When CaCo2O4 (space group I41/a) is calculated with r²SCAN+U, the magnetization M is 0.0 μB/atom.
When Pd2La4I3 (space group P-3m1) is calculated with r²SCAN+rVV10, the surface energy γ of the lowest-energy face in its most stable termination is 0.11 J/m² and the Φ (lowest-energy face, lowest-energy termination) is 4.42 eV.
When a (31-1)-oriented barium trititanate surface (space group C2/m) is calculated with DFT (r2SCAN), the surface energy σ is 0.8 J/m².
When NbMo3O11 (space group R3m) is calculated with DFT (r2SCAN) (remark: the magnetic order is undecided), the site magnetic moment (max.) is 0.37 μB, the μ0M is 0.05 T, the absolute spin polarisation at the Fermi level is 87 % and the lowest energy among non-FM spin configurations, referenced to FM is 0.0 meV per magnetic atom.
When Fe2VAl (space group I4/mmm) is calculated with DFT (r2SCAN), the magnetization M is 0.0 μB/atom.
We ran DFT (r2SCAN) on TcScN2 (space group Pnma) and found that its calculated Eg is 0.0 eV.
We ran DFT (r2SCAN) on Co16Si7BP8 (space group P1) and found that its magnetization M is 0.0 μB/atom.
We ran DFT-PBEsol on ZrGaY4S4 (space group I4/m) and found that its formation energy from the elements is -1.8 eV per atom.